First-principles data

DFT-r2SCAN run on YAgAl (10-10) surface (space group P-62m), 18.6 Å film finished: electronic density of states near the Fermi level (within about 0.2 eV) = 0.653 states/eV per atom
r2SCAN-L run on Hf2ZrC3 (space group C2/m), neutral C vacancy (next to 3 Hf and 3 Zr), 24-atom cell, from the pure elements (remark: doubtful: it includes the strain energy of another functional's geometry) finished: formation energy E_f = 1.78 eV
MACE-MPA-0 (machine-learned potential) run on UPb2TeO8 (space group P21/c), (001) surface, 11.9 Å film finished: E_surf = 0.49 J/m2
DFT (LDA) run on RbInSeS (space group P2/m) finished: calculated energy gap = 1.08 eV
DFT-PBEsol run on CaSc4Zn5 (space group P4/mmm) (remark: without LO-TO splitting) finished: maximum zone-center phonon frequency (no LO-TO splitting) = 222 cm-1
DFT-HSE06 run on Hf2Zr2CN (space group Cmmm), chlorine at the nitrogen position, 1 in 4 finished: ΔE_sub = 2.91 eV
DFT-r2SCAN run on CuSbS2 (space group P-1), cobalt at the copper position (2-fold site), 1 in 8 finished: ΔE_sub = 0.55 eV
DFT-HSE06 run on Ca5N2S2 (space group C2/m) finished: a-axis length = 13.06 Å, lattice parameter b = 4.603 Å, unit cell dimension c = 7.548 Å, ρ = 2.610 g cm⁻³, average nearest-neighbor distance ⟨d_NN⟩ = 2.478 Å, mean interatomic distance between sulfur and its 7 nearest neighbouring atoms = 2.893 Å
DFT (LDA) run on HfZrSe2Te2 (space group Pm), sheet, 4 layers (remark: doubtful) finished: workfunction = 5.25 eV
DFT-HSE06 run on Ta2SnO6 (space group C2/m), (110) surface, 14.1 Å film (remark: doubtful: the cells may differ in a second way, such as a distortion that only some of them made, so their differences needn't come from the stated change) finished: calculated E_g^dir = 3.659 eV
HISS run on USeO5 (space group P21/m), two-dimensional crystal, 1 layer finished: calculated energy gap = 5.49 eV
DFT-r2SCAN run on Ba2GeBi2 (space group C2/m), strontium at the barium position (10-fold site), 1 in 12 finished: ΔE_sub = 0.42 eV
DFT-PBEsol run on YTi2Rh2 (space group I4/mmm) finished: stiffness matrix element C33 = 180.3 GPa, stiffness matrix element C44 = 32.94 GPa, Hill-averaged Poisson ratio = 0.393, longitudinal acoustic velocity (polycrystalline average) = 5.052 km/s, S-wave velocity of the polycrystalline material = 2.123 km/s, Debye temperature Θ_D from the average sound velocity = 270.1 K
BEEF-vdW run on Cs5H4Br (010) surface (space group C2/m), 9.1 Å film finished: ionization potential (IP) = 3.50 eV
DFT-PBEsol run on Fe2Ir (space group Cmcm) (remark: not the ground state; doubtful) finished: electronic density of states near the Fermi level (within about 0.2 eV) = 1.165 states/eV per atom, isotropic shear modulus μ (Hill approximation) = 169.3 GPa, polycrystalline Young's modulus (Hill) = 401.3 GPa, highest spin moment of any atom = 0.969 Bohr magnetons, Hill-averaged Poisson ratio = 0.185, longitudinal acoustic velocity (polycrystalline average) = 5.467 km/s
DFT-PBEsol run on BaMgPt2Al (100) surface (space group I-4m2), 8.6 Å film finished: workfunction = 3.38 eV
SevenNet-l3i5 (machine-learned potential) run on Ti3TaSn2 (10-10) surface (space group P-3m1), 12.1 Å film finished: E_surf = 1.33 J/m2
DFT-r2SCAN run on RhCo (10-10) surface (space group P-3m1), 4.5 Å film (remark: doubtful: this method may have relaxed the cell to another structure than the given one) finished: E_surf = 2.40 J/m2
PET-OMat-S+D3(BJ) (machine-learned potential) run on GeSSe (space group P21/c) finished: mean atomic volume = 25.1 Å^3/atom
HISS run on V6RhPd (space group Pm-3), neutral rhodium vacancy, 32-atom cell finished: electronic density of states near the Fermi level (within about 0.4 eV) = 0.745 states/eV per atom
DFT (LDA) run on CuBiS2 (100) surface (space group Fdd2), 9.5 Å film finished: electron affinity χ = 3.99 eV
HSEsol run on Fe6B2Si (space group Immm), osmium at the iron position (10-fold site), 1 in 24 finished: electronic density of states near the Fermi level (within about 0.4 eV) = 0.332 states/eV per atom, electron spin polarization in an energy window around E_F = -26.19 %, cell spin magnetic moment = 61.74 Bohr magnetons, highest spin moment of any atom = 2.964 Bohr magnetons
DFT-HSE06 run on CaLaNiCu (110) surface (space group Amm2), 4.3 Å film (remark: doubtful: it includes the strain energy of another functional's geometry) finished: E_surf = 0.82 J/m2
r2SCAN+D3(BJ) run on Re2SSeTe2 (space group P-1), two-dimensional crystal, 1 layer finished: cleaving energy = 0.42 J/m2
DFT-r2SCAN run on Ti3Co2Au3 (10-10) surface (space group P-62m), 17.6 Å film finished: average nearest-neighbor distance ⟨d_NN⟩ = 2.530 Å, distance between the top and bottom atomic planes of the slab = 16.21 Å, smallest interatomic separation = 2.325 Å
DFT-r2SCAN run on CdPtRh2O6 (space group Cmmm), N substituting for O (2-fold site), 1 in 24 finished: electronic density of states near the Fermi level (within about 0.4 eV) = 0.558 states/eV per atom
r2SCAN+SOC run on SrW4O12 (space group Im-3m), neutral H interstitial, 34-atom cell, from the pure elements (remark: doubtful: it includes the strain energy of another functional's geometry) finished: formation energy E_f = 3.40 eV
BEEF-vdW run on LaCo2Zn5 (space group Immm), neutral zinc self-interstitial, 32-atom cell finished: electronic density of states near the Fermi level (within about 0.4 eV) = 0.658 states/eV per atom
DFT-HSE06 run on ScNb2Si2 (space group P4/mbm), (100) surface, 17.1 Å film (remark: doubtful: it includes the strain energy of another functional's geometry) finished: E_surf = 2.79 J/m2
DFT-HSE06 run on Ag7Te3Se (space group Cm) finished: electronic density of states near the Fermi level (within about 0.4 eV) = 0.303 states/eV per atom
DFT-HSE06 run on Ag3AuSe2 (10-10) surface (space group R32), 4.2 Å film finished: ionization potential (IP) = 5.73 eV
DFT (LDA) run on AlB2-type NbB2 (space group P6/mmm), iron at the niobium position, 1 in 8 finished: electronic density of states near the Fermi level (within about 0.4 eV) = 0.370 states/eV per atom, electron spin polarization in an energy window around E_F = -3.78 %, cell spin magnetic moment = 2.564 Bohr magnetons, highest spin moment of any atom = 2.392 Bohr magnetons